Calculated properties

Calculations on the reaction Hf(NEtMe)4 → HfC12H32N4(H)* (in which the surface's O-H bond parts, with what it took from the surface in brackets; Hf(NEtMe)4 = tetrakis(ethylmethylamido)hafnium) at a full inhibitor layer of (dimethylamino)trimethylsilane (bound by SiMe3(NMe2) + H* → SiC3H9* + C2H7N; 2.5 per nm²) on amorphous HfO2 with 6.7 OH per nm² (1.19 nm² cell, gas at 10 Pa) with transition-state theory on r2SCAN+rVV10 (remark: not checked against measurements; an unconfirmed saddle; one patch of a glass that a learned potential made; with estimated vibrations) yield a log10 of the site-normalized forward reaction rate in s⁻¹ at 250 °C, treating the reaction as irreversible of -1.5.
Calculations on the reaction MoCl5 → MoCl4* + Cl* at a full inhibitor layer of butanethiol (bound by BuSH + OH* → C4H9S* + H2O; 5.7 per nm²) on OH-covered wurtzite CoO(0001) (5.7 bridging OH/nm²) as a model for the native oxide on Co (1.40 nm² cell, gas at 10 Pa) with transition-state theory on r2SCAN+rVV10 (remark: not checked against measurements; a higher saddle may lie on the way; a surface atom is drawn up, over an unknown barrier; from a constrained structure, not a true saddle; its electronic state is in doubt; the inhibitors move aside, over an unknown barrier; the top is only an upper limit; the top may be a constrained point on the way into the layer; with estimated vibrations) yield a log10 of the site-normalized forward reaction rate in s⁻¹ at 400 °C, treating the reaction as irreversible of -11.1.
With transition-state theory on optB88-vdW//r2SCAN+rVV10, we obtain for the reaction [C2H5S]* + MoCl5 → Cl* + [C2H5S]MoCl4* at a full inhibitor layer of ethanethiol (bound by EtSH → C2H5S* + ½ H2; 5.0 per nm²) on clean TiN(100) surface (1.78 nm² cell, gas at 10 Pa) (remark: not checked against measurements; from a constrained structure, not a true saddle; its electronic state is in doubt; no saddle was found; the adsorbed precursor is ionized, so this holds only at about one per cell; with estimated vibrations) a log10 of the site-normalized forward reaction rate in s⁻¹ at 400 °C, treating the reaction as irreversible of 4.1.
Calculations on the reaction Ru(EtCp)2 → C14H17Ru* + H* (by C-H scission; Ru(EtCp)2 = bis(ethylcyclopentadienyl)ruthenium) at a full inhibitor layer of 3-hexyne (bound by hexyne + H* → C6H11*; 2.7 per nm²) on amorphous MoO3 with 4.1 OH/nm² (model of the native oxide on Mo) (1.46 nm² cell, gas at 10 Pa) with transition-state theory on optB88-vdW//r2SCAN+rVV10 (remark: not checked against measurements; a higher saddle may lie on the way; its electronic state is in doubt; no saddle was found; one patch of a glass that a learned potential made; the products lie above the transition state; with estimated vibrations) yield a log10 of the site-normalized forward reaction rate in s⁻¹ at 250 °C, treating the reaction as irreversible of 0.6.
Calculations on the reaction MoCl5 → MoCl4* + Cl* at a full inhibitor layer of pyridine (bound by pyridine → C5H4N* + ½ H2; 5.2 per nm²), less one molecule per cell, on distorted bare cubic TaN(100) surface (1.54 nm² cell, gas at 10 Pa) with transition-state theory on rev-vdW-DF2//r2SCAN+rVV10 (remark: not checked against measurements; each molecule is taken to wait as the bound ion; from a constrained structure, not a true saddle; its electronic state is in doubt; the adsorbed precursor is ionized, so this holds only at about one per cell; the ideal slab's distortion is peculiar to this cell; the top may be a constrained point on the way into the layer; with estimated vibrations) yield a log10 of the site-normalized forward reaction rate in s⁻¹ at 400 °C, treating the reaction as irreversible of 4.1.
Calculations on the reaction O-H* + Hf(NEtMe)4 → O-Hf(NEtMe)3* + HNEtMe (Hf(NEtMe)4 = tetrakis(ethylmethylamido)hafnium) on OH-terminated disordered RuO2 layer on Ru(0001) at 3.8 OH/nm², modelling native ruthenium oxide (1.57 nm² cell, gas at 10 Pa) with transition-state theory on optB88-vdW//r2SCAN+rVV10 (remark: r2SCAN+rVV10 missed its lab check on sticking probabilities; a lower path may exist; a lower, reacted state exists; a structure isn't fully relaxed; assumes that the by-product leaves before the product settles; includes a change of the surface's moments; includes a rearrangement of the surface; its electronic state is in doubt; one patch of a glass that a learned potential made; with estimated vibrations) yield a log10 of the site-normalized forward reaction rate in s⁻¹ at 250 °C, treating the reaction as irreversible of 4.1.
Calculations on the reaction HfCl4 → HfCl3* + Cl* at a full inhibitor layer of acetone (bound by acetone → C3H5O* + ½ H2; 4.7 per nm²), less one molecule per cell, on W(110) (clean surface) (1.48 nm² cell, gas at 10 Pa) with transition-state theory on optB88-vdW//r2SCAN+rVV10 (remark: not checked against measurements; a lower path may exist; from a constrained structure, not a true saddle; no saddle was found; with estimated vibrations) yield a log10 of the site-normalized forward reaction rate in s⁻¹ at 250 °C, treating the reaction as irreversible of 2.0.
With transition-state theory on optB88-vdW//r2SCAN+rVV10, we obtain for the reaction MoCl5 → MoCl4* + Cl* at a full inhibitor layer of aniline (bound by aniline → C6H6N* + ½ H2; 3.3 per nm²), less one molecule per cell, on Ru(10-10) (clean surface) (0.92 nm² cell, gas at 10 Pa) (remark: not checked against measurements; its electronic state is in doubt; r2SCAN+rVV10's magnetism here may be an artefact; the inhibitors move aside, over an unknown barrier; with estimated vibrations) a log10 of the site-normalized forward reaction rate in s⁻¹ at 400 °C, treating the reaction as irreversible of 4.1.